KMg4SbBi2 (P4/mmm), +2.4% uniaxial strain along [001], other dimensions held by r2SCAN → lowest zone-center optical phonon frequency (negative if imaginary) 41.72 1/cm
2H delafossite silver aluminum oxide, uniaxial [1-100] strain of +0.75% by PBEsol → lowest zone-center optical phonon frequency (negative if imaginary) 50.80 1/cm, average κL at 300 K 39.50 W/m-K, lattice thermal conductivity perpendicular to the c axis at 300 K 42.55 W/m-K, lattice thermal conductivity κL along c at 300 K 33.41 W/m-K, mean phonon thermal conductivity κph at 300 K, excluding phonon-isotope scattering 40.01 W/m-K
NaPd2 (Fd-3m, no. 227) by HISS → lowest zone-center optical phonon frequency (negative if imaginary) 88.55 1/cm
MgZn3S2Te2 (C2, no. 5) by PET-OMat-S (machine-learned potential) → lowest zone-center optical phonon frequency (negative if imaginary) 66.09 1/cm